| compound | space group | case | theory | remark | formation enthalpy [eV] |
|---|---|---|---|---|---|
| Ta2WMoN4 | P2/m | neutral Ta vacancy (site 2 of 2), 32-atom cell, from the pure elements | PET-OMat-S (machine-learned potential) | - | 2.3 |
| monoclinic In$_6$N$_5$As | Cm, #8 | neutral In vacancy (V$_{In}$) (site 1 of 4), 36-atom host supercell, chemical potentials taken from the elemental phases | r²SCAN | - | 3.0 |
| Mg3Y4Ir | P4/mmm | neutral Ir vacancy, 32-atom cell, from the pure elements | r²SCAN+SOC | doubtful: it includes the strain energy of another functional's geometry | 2.0 |
| NaZr2AsTe2 | R-3m | neutral As vacancy, 24-atom cell, from the pure elements | GGA-PBEsol | - | 4.1 |
| tetragonal ordered Rb$_2$S$_{0.5}$Se$_{0.5}$ | P4/mmm, #123 | neutral S vacancy (V$_{S}$), 48-atom host supercell, chemical potentials taken from the elemental phases | SOGGA11 | doubtful: it includes the strain energy of another functional's geometry | 3.6 |
| In5S8 | I-4m2 | neutral S interstitial, 26-atom cell, S-rich | r²SCAN+D3(BJ)-ATM+SOC | doubtful: it includes the strain energy of another functional's geometry | -1.2 |
| ScCoIn5 | P4/mmm | neutral In vacancy (11-fold site), 28-atom cell, from the pure elements | r²SCAN | - | 0.9 |
| orthorhombic TiSi$_4$C$_5$ | Imm2, #44 | neutral Si on the Ti site (Si$_{Ti}$), 50-atom host supercell, chemical potentials taken from the elemental phases | r²SCAN+rVV10 | doubtful: it includes the strain energy of another functional's geometry | -0.6 |
| orthorhombic Hf$_5$Ru$_6$Sn | Immm, #71 | neutral Ru vacancy (V$_{Ru}$) (14-fold site), 24-atom host supercell, chemical potentials taken from the elemental phases | HSE06 | doubtful: it includes the strain energy of another functional's geometry | 2.8 |
| monoclinic In$_6$AsSb$_5$ | C2, #5 | neutral Sb vacancy (V$_{Sb}$) (site 3 of 5), 36-atom host supercell, chemical potentials taken from the elemental phases | PET-MAD-S 1.6 (machine-learned potential) | - | 2.4 |
| MgCdO2 | I-42d | neutral O vacancy, 32-atom cell, from the pure elements | r²SCAN | - | 4.0 |
| Ba5Au2O8 | I4/mmm | neutral O vacancy, 30-atom cell, from the pure elements | mBEEF | - | 2.6 |
| tetragonal ZnGa$_5$O$_8$ | I$\bar{4}$m2, #119 | neutral O vacancy (V$_{O}$) (next to 3 Ga and 1 Zn), 28-atom host supercell, chemical potentials taken from the elemental phases | r²SCAN | - | 5.3 |
| orthorhombic MoIn$_2$SbO$_8$ | Cmmm, #65 | neutral O vacancy (V$_{O}$) (next to 2 In and 1 Sb), 24-atom host supercell, chemical potentials taken from the elemental phases | optPBE-vdW | not the ground state; doubtful: it includes the strain energy of another functional's geometry | 3.0 |
| ZrTa2Al4 | I4/mmm | neutral Zr-on-Al antisite, 28-atom cell, from the pure elements | OFR2 | doubtful: it includes the strain energy of another functional's geometry | 1.7 |
| tetragonal Ba$_2$PdAu$_3$Zn$_4$ | P$\bar{4}$m2, #115 | neutral Au vacancy (V$_{Au}$) (5-fold site), 30-atom host supercell, chemical potentials taken from the elemental phases | BEEF-vdW | doubtful: it includes the strain energy of another functional's geometry | 1.2 |